DFT results

Q: What does r2SCAN meta-GGA give for Zr₅O₂N₅ (space group C2/m, #12)?
A: The bulk modulus is 239 GPa.